First-principles data

When Cd3 Fe1 Ir4 [No. 123] is calculated with r2SCAN+rVV10, the formation energy is 0.22 eV/atom. When Cd1 F6 Ga1 In1 [No. 149] is calculated with HSE06+BSE, the reflectance at 589 nm is 9.932 % and the refractive index at 589 nm is 1.920. We ran HSEsol on As1 Ga2 In3 N4 [No. 119] and found that its calculated band gap is 0.00 eV. When C2N2O6S2 [C2/c] (at 1.5 GPa) is calculated with r2SCAN+D3(BJ)-ATM, the mean electron effective mass is 3.50 m_e.